Crystal	System	Theory	Remark	Result
HI(ads) → H(ads) + I(ads) on Ru(0001) at 6.9 nm⁻² Cl precoverage	surface cell area 1.02 nm²	RPBE//rev-vdW-DF2	-	Ea,rev (from separately adsorbed products) 1.32 eV
the reaction Ni(dmap)2* → Ni(dmap)* + dmap* on Ni/Si-terminated NiSi(111) precovered with 10.4 O per nm²	1.54 nm² cell, dmap: 1-dimethylamino-2-propoxide	r²SCAN+rVV10//rev-vdW-DF2	the same calculation in rev-vdW-DF2 missed its lab check on clean surfaces' barriers; the surface itself rearranges; the layer rearranges into a lower form than its reference; the layer has a lower arrangement that the search missed; the barrier may be far too high, as the path may not begin at the reactant's lowest pose; counts from the reactant's rearranged layer; the top may be too high, as its layer is in a higher form than the reactant's; may include a further rebuilding of the surface; a lower path may have been missed	Ea,rev (from separately adsorbed products) 5.06 eV
dissociation of adsorbed H2O into adsorbed OH and H on Mo(110) at an EtCp precoverage of 2.3 nm⁻²	surface cell area 1.75 nm²	RPBE//rev-vdW-DF2	-	Ea,rev (from separately adsorbed products) 1.64 eV
reaction SiH2I2* → SiH2I* + I* on Ni-terminated δ-Ni2Si(100) (axes b < a < c) precovered with 2.9 PF3 per nm²	surface cell area 1.05 nm²	RPBE//rev-vdW-DF2	the layer rearranges into a higher form than its reference, and a lower one may exist	Ea,rev (from separately adsorbed products) 1.20 eV; saddle-point energy with respect to the gaseous reactant -0.12 eV; ΔEa,app (covered − clean), with gas-phase reference states 0.97 eV